Within PBEsol on r2SCAN+rVV10 geometries, rutile TiO2 with 4 interstitial H and 1 Ti vacancy in 16 formula units (minimum-energy configuration among those examined, no residual stress, sp. gr. P1, rutile parent-cell axes (a ≤ b)) (remark: not checked against measurements; the rutile cell can't hold a distortion that may lower it) is found to have a site-averaged aa component of the H Born effective charge tensor of 0.70 e, an average Born effective charge of H along the b axis of 0.71 e and an average c-axis Born charge of hydrogen of 0.73 e.